Simulation summary

Q: What does DFT (r2SCAN) give for intermetallic ScNiSn in F-43m, #216 (remark: without LO-TO splitting)?
A: The highest phonon wavenumber at q = 0 (without LO–TO splitting) is 228 cm^-1.